First-principles data

Compound, Symmetry, System, Functional, Remark, Result
Ge2 O7 Sc1 Y1, "C2, No. 5", "(001) biaxial strain, ε = -0.8%", HSE06+BSE, -, refractive index at 589 nm including excitonic effects 1.938
Mo1 Rh1 Ta1 Ti1, "F-43m, No. 216", -, DFT (LDA), doubtful, density of states within about 0.2 eV of the Fermi energy 0.507 states/eV per atom
Cr2 V1, "C2/m, No. 12", -, SevenNet-0 (machine-learned potential), doubtful: it relaxed to a cell whose proportions differ from the given one's by over 8%, softest optical mode frequency at q = 0 (negative if unstable) 168.9 cm⁻¹
Mo1 Pd4, "I4/m, No. 87", "(001) biaxial strain, ε = +2%", SevenNet-l3i5 (machine-learned potential), -, volume per atom 15.3 A^3/atom
HfFe4Pd, F-43m, -, DFT (PBEsol), -, stiffness matrix element C44 116.3 GPa; largest atomic spin magnetic moment 1.996 μ_B; ν_VRH 0.280; longitudinal wave speed cL in a polycrystal 5.497 km/s; transverse sound velocity vt of the polycrystalline aggregate 3.038 km/s; θD from the mean sound velocity 430.1 K
In2Al2AsN3, P3m1, -, DFT (PBEsol), -, volume per atom 15.5 A^3/atom
NaInTe2, R-3m, -, PET-OMat-S (machine-learned potential), -, heat of formation -0.54 eV/atom
Al1 As1 S1 Zn1, "R3m, No. 160", "(0001) biaxial strain, ε = -2.4%", MACE-MPA-0 (machine-learned potential), -, volume per atom 21.2 A^3/atom